At the B3LYP-D4/C-PCM with no outer waters level, the [In(C2H7O7P2)(H2O)4]²⁺ complex in water (octahedral, singlet, ligand bound by 2 phosphoryl O, protonated at alcohol O and phosphoryl O ×3; ligand, in any protonation state: 1-hydroxyethane-1,1-diphosphonate) shows an O–H bond length for the most positively charged H of 0.975 Å, a zero point energy E_ZP of 575.0 kJ mol⁻¹ and a coordination number of indium of 6.
At the B3LYP-D4/C-PCM with no outer waters level, the [Fe(H2O)6]²⁺ complex in water (octahedral, quintet) shows an O–H bond length for the most positively charged H of 0.971 Å, a zero point energy E_ZP of 380.4 kJ mol⁻¹ and a coordination number of iron of 6.
According to B3LYP-D4/C-PCM with no outer waters, aqueous [ZnF3(H2O)2]⁻ (trigonal bipyramidal, singlet) has an O–H bond length for the most positively charged H of 0.971 Å, a zero point energy E_ZP of 135.9 kJ mol⁻¹ and a coordination number of zinc of 5.
At the B3LYP-D4/C-PCM with no outer waters level, [Zn(NO3)2(H2O)4] (solvent: water) (octahedral, singlet, ligand bound by 2 O; ligand, in any protonation state: nitrate) shows an O–H bond length for the most positively charged H of 0.971 Å, a zero point energy E_ZP of 342.0 kJ mol⁻¹ and a coordination number of zinc of 6.
According to B3LYP-D4/C-PCM with no outer waters, the [Ti(OH)(H2O)5]3+ cation in aqueous media (octahedral, singlet) has an O–H bond length for the most positively charged H of 0.974 Å, a zero point energy E_ZP of 363.1 kJ mol⁻¹ and a coordination number of titanium of 6.
According to B3LYP-D4/C-PCM with no outer waters, [Co(C2F3O2)(H2O)5]⁺(aq) (octahedral, quartet, ligand bound by 1 carboxyl O; ligand, in any protonation state: trifluoroacetate) has an O–H bond length for the most positively charged H of 0.971 Å, a zero point energy E_ZP of 395.9 kJ mol⁻¹ and a coordination number of cobalt of 6.
At the B3LYP-D4/C-PCM with no outer waters level, aqueous [La(C6H4O2)(H2O)7]⁺ (capped square antiprismatic, singlet, ligand bound by 2 phenolic O; ligand, in any protonation state: catecholate) shows an O–H bond length for the most positively charged H of 0.970 Å, a zero point energy E_ZP of 659.1 kJ mol⁻¹ and a coordination number of lanthanum of 9.
According to B3LYP-D4/C-PCM with no outer waters, [Sb(OH)2(H2O)2]⁺(aq) (seesaw, singlet) has an O–H bond length for the most positively charged H of 0.974 Å, a zero point energy E_ZP of 193.8 kJ mol⁻¹ and a coordination number of antimony of 4.